| Formula | Symmetry | System | Functional | Volume [Å³ per atom] |
|---|---|---|---|---|
| Ga<sub>2</sub>AlN<sub>3</sub> | I-4m2 | under 5 GPa pressure | GGA-PBEsol | 10.8 |